Crystal, System, Method, Remark, Interatomic potential energy U(r) at r = 0.15 Å [eV], Interatomic potential energy U(r) at r = 0.2 Å [eV], Interatomic potential energy U(r) at r = 0.25 Å [eV], Interatomic potential energy U(r) at r = 0.3 Å [eV], Interatomic potential energy U(r) at r = 0.35 Å [eV], Interatomic potential energy U(r) at r = 0.4 Å [eV]
neutral F atom interacting with a neutral Se atom in vacuum, "lowest potential curve found, separated-atom asymptote set to zero", scalar-relativistic r2SCAN, not checked against measurements, 10196.3, 5878.1, 3775.4, 2489.8, 1688.4, 1180.1